Calculated properties

* AuCuSn2 (Pnnm): PBE theoretical band gap 0.00 eV
* Cr1 P1 Ti1 (P-62m, No. 189): r2SCAN theoretical band gap 0.00 eV
* Bi1 In2 Sb1, (11-20) film, parent-cubic {110} orientation, with a thickness of about 7 Å: HSE06 theoretical band gap 0.65 eV
* (100)-oriented Ge1 Ni1 Pd1 Si1 surface (Pmn2$_{1}$, No. 31), 5.1 Å thin film: AM05 theoretical band gap 0.00 eV
* Ge2 Th1 (Cmcm, No. 63): PBEsol theoretical band gap 0.00 eV
* (100)-oriented Bi1 Nb1 Te4 surface (Pmn2$_{1}$, No. 31), 7.6 Å thin film: PBE theoretical band gap 0.34 eV
* ordered Hf$_{0.5}$Zr$_{0.5}$BrCl$_{3}$ (P1, No. 1): PBE0 theoretical band gap 5.15 eV
* ordered Si$_{0.5}$Ge$_{0.5}$ (C2/m, No. 12): HSE06@PBE theoretical band gap 1.11 eV [experiment: Si0.5Ge0.5 (alloy, amorphous): optical gap = 1.45 eV (film, hydrogenated a-Si,Ge:H, about 50 at.% Ge, glow discharge, Tauc plot)]